Calculated properties

[DD-PBE0 on HSE06 geometries] 4H-SiC (P63mc), oxygen–oxygen defect pair (OC–OC), 4H polytype, charge +1, spin 1/2, on the hexagonal site of C and the hexagonal site of C, about C1 symmetry, nucleus: Si with 3 C at 1.87 to 1.88 Å, with the most spin (remark: this charge is never the stable one; the isotropic part lacks core polarization): ²⁹Si isotropic hf coupling (A_xx + A_yy + A_zz)/3 = -313 MHz, ²⁹Si anisotropic hyperfine parameter b (with A∥ = a + 2b) = -46.6 MHz
[PBEsol on HSE06 geometries] β-Si3N4, platinum at an interstitial site (Pt_i), charge -1, spin 1/2, about C3h symmetry, nucleus: Si with 4 N at 1.76 to 1.78 Å, 2.58 Å from the atom with the most spin, mean of 3 alike (remark: this charge is never the stable one; the isotropic part lacks core polarization): ²⁹Si isotropic hf coupling (A_xx + A_yy + A_zz)/3 = 3.69 MHz, ²⁹Si anisotropic hyperfine parameter b (with A∥ = a + 2b) = -2.35 MHz
[HSE06 hybrid DFT] quartz (SiO2) (P3221), carbon–magnesium defect pair (CSi–MgSi), charge -1, spin 1/2, about C1 symmetry, nucleus: Si with 4 O at 1.60 to 1.66 Å, 1.66 Å from the atom with the most spin (remark: the isotropic part lacks core polarization): ²⁹Si isotropic hf coupling (A_xx + A_yy + A_zz)/3 = 38.4 MHz, ²⁹Si anisotropic hyperfine parameter b (with A∥ = a + 2b) = -0.78 MHz
[PBEsol on HSE06 geometries] Si, selenium–vacancy pair (SeSi–VSi), charge -1, spin 1/2, about Cs symmetry, nucleus: Si with 4 Si at 2.36 Å, 4.08 Å from the atom with the most spin, mean of 2 alike (remark: not a gapped ground state in this method; sensitive to the k-mesh; the isotropic part lacks core polarization): ²⁹Si isotropic hf coupling (A_xx + A_yy + A_zz)/3 = -13.2 MHz, ²⁹Si anisotropic hyperfine parameter b (with A∥ = a + 2b) = -1.38 MHz